interstitial C at the Σ5 (310)[001] symmetric tilt grain boundary in CsCl-type NiAl, 3.86 solute atoms per nm² by LAK + Landauer transport (remark: the same calculation in r2SCAN missed its lab check on pure metals' clean boundaries) => solute contribution to the specific grain boundary resistance 0.318 fΩ m², ASR (area-specific resistance) 0.912 fΩ m², mean probability of electron backscattering at the interface 47.6 %, Landauer G/A 0.5223 ×10¹⁵ S/m²